## In4SbTe3 (I4/mmm)
a calculation of the electrons' pair interaction (RPA screening on LDA's bands) results
Coulomb parameter μ: 0.16